- amorphous SiO2 surface with an OH density of 4.1 nm⁻², reaction Ru(dmbd)(CO)3 → Ru(dmbd)(CO)2* + CO (Ru(dmbd)(CO)3 = tricarbonyl(2,3-dimethylbutadiene)ruthenium) at a full inhibitor layer of (dimethylamino)trimethylsilane (bound by SiMe3(NMe2) + H* → SiC3H9* + C2H7N; 2.8 per nm²), less one molecule per cell,, 1.45 nm² slab cell, gas phase at 10 Pa: transition-state theory on rev-vdW-DF2//r²SCAN+rVV10 (remark: not checked against measurements; from a constrained structure, not a true saddle; one patch of a glass that a learned potential made; the constraint may raise the top; the slab has a lower form; the true top may be higher; with estimated vibrations) log10 of the first-order rate constant for reaction of the adsorbed species, in s⁻¹, at 250 °C -17.5
- a-Si3N4 with an areal density of 4.3 per nm² for NH2 and 4.3 per nm² for NH, reaction Ru(tmm)(CO)3 → Ru(tmm)(CO)2* + CO (Ru(tmm)(CO)3 = tricarbonyl(trimethylenemethane)ruthenium) at a full inhibitor layer of butyltrihydroxysilane (bound by Si(nBu)(OH)3 + NH2* → SiC4H11O3* + NH3; 3.4 per nm²), less one molecule per cell,, 1.16 nm² slab cell, gas phase at 10 Pa: transition-state theory on optB88-vdW//r²SCAN+rVV10 (remark: not checked against measurements; its edge-sharing tetrahedra may be unusually reactive; one patch of a glass that a learned potential made; the reference layer relaxed to a lower form; the slab has a lower form; with estimated vibrations) log10 of the first-order rate constant for reaction of the adsorbed species, in s⁻¹, at 250 °C -7.3
- amorphous HfO2 surface with an OH density of 6.7 nm⁻², reaction O-H* + HfCl4 → O-HfCl3* + HCl at a full inhibitor layer of butylamine (bound by BuNH2 + OH* → C4H10N* + H2O; 4.2 per nm²), 1.19 nm² slab cell, gas phase at 10 Pa: transition-state theory on ωB97M-V//r²SCAN+rVV10 (remark: not checked against measurements; from a constrained structure, not a true saddle; one patch of a glass that a learned potential made; the top may be a constrained point on the way into the layer; with estimated vibrations) log10 of the first-order rate constant for reaction of the adsorbed species, in s⁻¹, at 250 °C 8.4